Formula  Symmetry  Case  Method  Remark  Energy of substitution [eV]
ordered Mg0.25Cd0.5Zn0.25O  P3m1, trigonal  Li(Mg), 1 in 4  PBEsol  -  3.2
ordered Ge0.5Si2.5N4  R-3m, rhombohedral  Sb(Si) (4-fold site), 1 in 20  PW91  doubtful: it includes the strain energy of another functional's geometry  6.1
ordered PtS0.25Se1.75  -  Sb(Pt) (site 1 of 3) in a sheet, 1 in 8  r2SCAN+rVV10  doubtful: it includes the strain energy of another functional's geometry  0.9
Ge5Si  P3m1, trigonal  As(Si) (site 2 of 2), 1 in 6  PBEsol  -  0.4
ordered Mg0.5Zn0.5O  R-3m, rhombohedral  N(O) (next to 3 Mg and 3 Zn), 1 in 16  PBE  -  5.0
corundum-type In2O3  R-3c  Si substituting for In, 1 in 12  AM05  doubtful: it includes the strain energy of another functional's geometry  -1.4
α-Si3N4  -  C(N) (site 1 of 4), 1 in 16  PBE  doubtful  3.4
GaAl5As6  P3m1  In substituting for Ga, 1 in 4  LDA  doubtful: it includes the strain energy of another functional's geometry  0.4